First-principles data

r2SCAN+rVV10 gives SnGeTeSe [#31] a calculated density of 5.92 g/cm³, a decomposition energy ΔE$_{d}$ (compound minus competing phases) of 31 meV atom⁻¹ and a cohesive energy per atom of 3.41 eV/atom. r²SCAN gives LuCo$_{2}$Si$_{2}$ [#57] a calculated density of 8.61 g/cm³, a decomposition energy ΔE$_{d}$ (compound minus competing phases) of 173 meV atom⁻¹, a cohesive energy per atom of 5.20 eV/atom and a DOS at the Fermi level of 0.54 per eV per atom. Measurements on ZrN (Fm-3m) find a density of 7.3 g/cm³ (B1, X-ray) and a cohesive energy of 335 kcal/mol. r²SCAN gives rock-salt zirconium nitride a calculated density of 7.25 g/cm³, a decomposition energy ΔE$_{d}$ (compound minus competing phases) of 16 meV atom⁻¹, a cohesive energy per atom of 7.17 eV/atom and a DOS at the Fermi level of 0.32 per eV per atom. r²SCAN gives HfNb$_{4}$N [#139] a calculated density of 9.57 g/cm³, a decomposition energy ΔE$_{d}$ (compound minus competing phases) of 60 meV atom⁻¹, a cohesive energy per atom of 6.73 eV/atom and a DOS at the Fermi level of 0.80 per eV per atom.